First-principles data

Nb2MoSe6 (C2/m, no. 12) by rev-vdW-DF2 (remark: doubtful: the k-mesh, or the interpolation on it, may be too coarse) => density of states within about 0.2 eV of the Fermi level 0.321 states/eV per atom